Simulation summary

Crystal	System	Functional	Remark	Result
the reaction RhCl(PF3)* → RhCl* + PF3* on Rh(111) precovered with 4.0 I per nm²	1.01 nm² cell	rev-vdW-DF2	the barrier may be too high, as the path starts above the reactants' lowest state	r(Rh···P) of the scissile bond in the transition structure 2.93 angstrom; magnitude of the imaginary frequency at the transition state in the rigid-slab approximation 61 cm^-1; net Bader charge on the adsorbate in the activated complex -0.35 e; ZPE correction to the forward barrier -0.01 eV
Te⁻ formation from gaseous Te(CF₃) by electron attachment with loss of neutral CF₃	-	PBE0-D3(BJ)//ωB97X-D3(BJ)	not checked against measurements	thermodynamic threshold (T = 0 K) 0.19 eV
densified glassy SiO₂	reaction Si-O + HF → Si-F + H-O of one molecule with one Si-O bond, single typical site: bond length 1.62 Å, Si under attack with 4 O neighbors, departing O with 2 Si neighbors and a bond angle of 139°	PBE0-D3(BJ) on r2SCAN+rVV10 geometries	barely checked against measurements; the glass is a bond-switching model; probably about 0.2 eV too low, to judge by coupled cluster on molecules; the attacked bond doesn't fully break	TS energy (relative to the isolated molecule and bare glass) 1.25 eV; energy barrier relative to the most stable pre-reaction complex at the bond 1.16 eV
otherwise H-terminated Si(001)-2×1	band of the antisymmetric Si-H stretch of SiH3 bonded to Si (one mode per cell) at the reacting site after the step Si2H6(g) → SiH3* + SiH3* (at neighbouring atoms of two dimers in one row (bare Si and bare Ge)), 2.4 nm² surface cell	PBEsol	not checked against measurements; the product may have lower forms; rough, from few k-points	infrared band strength per cell, summed over the two in-plane axes 130 km/mol